First-principles data

According to RPBE//rev-vdW-DF2, the reaction Co(acac)2* → Co(CH3C(O)CHC(CH2)O)(acac)* + H* on Co/Si-terminated CoSi(100) precovered with 14.1 Si per nm² (1.56 nm² cell, acac: acetylacetonate) (remark: the surface itself rearranges) has an energy of the transition state relative to the gas-phase reactant of 1.55 eV and an energy of the transition state less that on the clean surface, both relative to the gas of 0.91 eV.

At the rev-vdW-DF2 level, CH3CH2I* → CH3CHI* + H* on Ru(0001) precovered with 1.3 hfac nm⁻² (1.59 nm² cell, hfac: hexafluoroacetylacetonate) (remark: this method missed its lab check on clean surfaces' barriers; any barrier to entering the layer is left out; only an estimate, as no saddle converged; further bonds break past the saddle) shows an energy of the transition state relative to the gas-phase reactant of -1.10 eV.

According to r²SCAN+rVV10//rev-vdW-DF2, HCOOH(a) → HCO(a) + OH(a) on Mo(321) precovered with 9.0 × 10¹⁴ CO/cm² (surface cell area 1.11 nm²) (remark: the same calculation in rev-vdW-DF2 missed its lab check on clean surfaces' barriers; the layer has a lower arrangement that the search missed; the barrier may be too high, as the path starts above the reactants' lowest state; the layer rearranges into a higher form than its reference, and a lower one may exist; the search may have missed a lower arrangement of the layer; any barrier to entering the layer is left out) has an energy of the transition state relative to the gas-phase reactant of -0.97 eV.

At the RPBE//rev-vdW-DF2 level, the reaction Al(CH3)2Cl* → Al(CH3)Cl* + CH3* on Al/Sc-terminated Al3Sc(111) precovered with 5.2 I per nm² (1.16 nm² cell) (remark: the layer rearranges into a higher form than its reference, and a lower one may exist; any barrier to entering the layer is left out) shows an energy of the transition state relative to the gas-phase reactant of 1.45 eV.

At the r²SCAN+rVV10//rev-vdW-DF2 level, SiH2Cl2* → SiH2Cl* + Cl* on I-precovered, Si-terminated TaSi2(10-12) (6.5 I/nm²) (surface cell area 1.53 nm²) (remark: the same calculation in rev-vdW-DF2 missed its lab check on clean surfaces' barriers; the layer rearranges into a higher form than its reference, and a lower one may exist; the search may have missed a lower arrangement of the layer) shows an energy of the transition state relative to the gas-phase reactant of 1.84 eV.

According to r²SCAN+rVV10//rev-vdW-DF2, N2H4* → 2 NH2* on PF3-precovered Rh(111) (3.0 PF3/nm²) (surface cell area 1.01 nm²) (remark: the same calculation in rev-vdW-DF2 missed its lab check on clean surfaces' barriers; any barrier to entering the layer is left out; the slab's lower magnetic state isn't used) has an energy of the transition state relative to the gas-phase reactant of -1.39 eV.

At the r²SCAN+rVV10//rev-vdW-DF2 level, the reaction Si3H8* → SiH3SiH2SiH2* + H* on Si-terminated IrSi(011) (axes b < a < c) precovered with 8.9 Cl per nm² (surface cell area 1.57 nm²) (remark: the same calculation in rev-vdW-DF2 missed its lab check on clean surfaces' barriers; the saddle has no imaginary mode on a rigid slab; any barrier to entering the layer is left out; DFT didn't follow the whole path) shows an energy of the transition state relative to the gas-phase reactant of -0.08 eV.

At the RPBE//rev-vdW-DF2 level, the reaction cyclo[C(CH3)(SiCl3)CHCHCHCH]* → cyclo[C(CH3)(SiCl2)CHCHCHCH]* + Cl* on Si-terminated HfSi(210) (axes b < c < a) shows an energy of the transition state relative to the gas-phase reactant of 1.47 eV.